Simulation summary

Ti2N2ClBr (R3m), sheet, 3 monolayers | DFT (LDA) (remark: doubtful) | ionization energy 5.19 eV
Al2AsPO8 (I-4), neutral O interstitial, 24 atoms/cell | AM05 | computed widest gap near the Fermi level 3.153 eV | computed gap between filled and empty levels 3.153 eV
BAs, sheet | DFT-PBE | ionization energy 4.98 eV
anatase-type ZrO2(110), 8.5 Å thick | DFT-PBEsol | mean distance to the nearest neighbour 1.984 Å | distance between the film's outermost nuclei 7.353 Å | shortest distance between two atoms 1.933 Å